{"formula": "interfacial diffusion of Ag at the Rh(111)/α-Al2O3(0001) coincidence interface with Al termination", "case": "3:1 coincidence cell, rotation angle 30°, Al2O3 strained by -2.2% and -2.2%", "xc": "RPBE", "remark": "the same calculation in r2SCAN missed its lab check; an idealized interface; the cell's two interfaces act on each other across the thin layer", "substitutional Ag energy relative to the most stable Ag site there [eV]": 0.00, "relative energy of the substitutional Ag–vacancy pair on Rh sites, referenced to the most stable Ag state there [eV]": 0.24}